r²SCAN predicts that Na2KCsTe2 (No. 164) has a volume of 37.7 Å³ per atom.
r2SCAN+SOC predicts that Nb14ScTa15C15 (No. 157) has a density of states within about 0.4 eV of the Fermi level of 0.340 states/eV per atom.
r2SCAN+rVV10 gives a neutral Fe vacancy in ZrFeGa5 (P4/mmm) (28-atom cell, from the pure elements) a defect formation energy of 0.39 eV.
HSE06 gives a neutral Sn vacancy (5-fold site) in Sr3Pd4Sn7 (P-1) (28-atom cell, from the pure elements) (remark: doubtful: it includes the strain energy of another functional's geometry) a defect formation energy of 1.35 eV.
AM05 predicts that an Au_Pt center in PtK3H5 (No. 127) (sublattice concentration 1/4) has a net spin moment of the cell of 1 μB and a largest spin moment on one atom of 0.167 μB.
PBEsol gives Cr2Ta2TiHf (No. 12) a volume of 15.8 Å³ per atom.
vdW-DF3-opt2 gives a (110) slab of AuPdYMg (thickness of about 12 Å, with substitution of the outermost Au by Cu) a calculated band gap of 0.00 eV.
HISS gives a (100)-oriented Ga3RhLa surface (No. 107) (4.3 Å thick film) a work function of 3.99 eV.